Compound & Symmetry & Method & Result & measured \\
\hline
cubic TiNbRu$_2$ & Fm$\bar{3}$m, #225 & SevenNet-0 (machine-learned potential) & lowest zone-center optical phonon frequency (negative if imaginary) 55.21 cm^-1 & - \\
orthorhombic potassium niobium oxide & Amm2, #38 & PBEsol & lowest zone-center optical phonon frequency (negative if imaginary) -51.77 cm^-1; average high-frequency dielectric constant 5.584; zero-frequency electronic refractive index (directional average) 2.363 & electronic permittivity = 4.5 (single crystal, at 1060 nm, square of refractive index at 1.06 um), refractive index = 2.3 \\